At the r2SCAN level, Li7Mn4Te8 (P3m1) shows a ρ of 4.65 g/cm^3, a decomposition energy ΔE$_d$ (compound minus competing phases) of 97 meV atom⁻¹, a cohesive energy per atom of 3.04 eV atom⁻¹ and a DOS(E$_F$) of 0.21 per eV per atom.
According to r2SCAN+rVV10, VOSe (P2/m) has a ρ of 5.13 g/cm^3, a decomposition energy ΔE$_d$ (compound minus competing phases) of 88 meV atom⁻¹, a cohesive energy per atom of 5.20 eV atom⁻¹ and a DOS(E$_F$) of 0.23 per eV per atom.